Formula, System, Method, Remark, Ga 2p core-level binding energy shift relative to the Ga average in the defect-free film [eV]
melt-quenched amorphous InGaZnO4 (quench rate 3 K/ps), "Ga atom (neighbours O at 1.74, 1.76 and 1.78 Å; nearest metal Ga at 3.07 Å; 2.49 Å from the defect) at an O vacancy (charge +2; the missing O was bonded to 1 In, 1 Ga and 1 Zn; nearest metals Zn at 2.2 Å, Ga at 2.5 Å, In at 2.7 Å, Ga at 3.2 Å and In at 3.4 Å)", r2SCAN ΔSCF, "not checked against measurements; a learned potential made the glass; without the cell's charged background, about 0.2 eV higher per unit of positive charge", 0.94